We ran r²SCAN on the (001) surface plane of intermetallic FeCo₆Ga₃ in P2₁/m and found that its vacuum work function is 4.5 eV.
We ran r²SCAN on the (101̄7) surface plane of vanadium carbide V₄C₃ in R3̄m and found that its vacuum work function is 4.4 eV.
We ran r²SCAN on the (111) surface plane of intermetallic TcFe₄ in Fmmm and found that its vacuum work function is 4.3 eV.
When the (010) surface plane of strontium manganese nitride Sr₈Mn₃N₈ in C2/m is calculated with r²SCAN, the vacuum work function is 2.7 eV.
When the (105) surface plane of lanthanum tin telluride La₂SnTe in I4₁/amd is calculated with r²SCAN, the vacuum work function is 3.4 eV.
When the (100) surface plane of indium silicide In₅Si in Cmmm is calculated with r²SCAN, the vacuum work function is 4.0 eV.
When the (110) surface of Ti2ReIn in Fm-3m is calculated with r²SCAN, the vacuum work function is 4.6 eV.
We ran PBEsol on the (102) surface plane of intermetallic La₄Ir in Pbcm and found that its vacuum work function is 2.7 eV.
We ran r²SCAN on the (001) surface plane of intermetallic Hf₂Rh₃Cd in P4/mmm and found that its vacuum work function is 3.8 eV.
We ran r²SCAN on the (213̄1) surface plane of intermetallic Ta₂V₃Os in R3̄m and found that its vacuum work function is 3.9 eV.
When the (102) surface plane of tetragonal V₅Si₃ is calculated with r²SCAN, the vacuum work function is 4.3 eV.
We ran r²SCAN on the (101̄0) surface plane of NiAs-type ZrTe in P6₃/mmc and found that its vacuum work function is 3.7 eV.
When the (101̄4) surface plane of scandium indium sulfide Sc₂InS in R3̄m is calculated with r²SCAN+rVV10, the vacuum work function is 3.5 eV.
We ran PBEsol on the (011̄8) surface plane of Zr₄CN₃ in R3̄m and found that its vacuum work function is 2.6 eV.
When the (130) surface of CuPtSbS2 in Cmc21 is calculated with r²SCAN+rVV10, the vacuum work function is 5.1 eV.
When the (211) surface of ZrTaTc2 in Fm-3m is calculated with r²SCAN, the vacuum work function is 3.8 eV.
We ran r²SCAN on the (111) surface plane of iron boride FeB in Cmcm and found that its vacuum work function is 5.0 eV. In experiments on FeB (Pnma), the work function is 3.6 eV.
We ran r²SCAN on the (224̄3) surface plane of intermetallic Fe₈Al in R3̄ and found that its vacuum work function is 3.8 eV.
We ran r²SCAN on the (001) surface plane of intermetallic MoAl₂ in Fddd and found that its vacuum work function is 4.3 eV.
When the (221) surface plane of L12 Pd₃Mn in Pm3̄m is calculated with r²SCAN, the vacuum work function is 4.6 eV.
We ran r²SCAN on the (101̄0) surface plane of hafnium aluminum carbide Hf₄AlC₃ in P6₃/mmc and found that its vacuum work function is 3.7 eV.
We ran r²SCAN+rVV10 on the (100) surface plane of bismuth selenide Bi₅Se₈ in F4̄3m and found that its vacuum work function is 5.4 eV.
When the (202̄5) surface plane of chromium nitride Cr₃N₂ in R3̄c is calculated with r²SCAN, the vacuum work function is 3.8 eV.
We ran r²SCAN on the (041) surface plane of intermetallic GdHgCd₂ in Cmcm and found that its vacuum work function is 3.8 eV.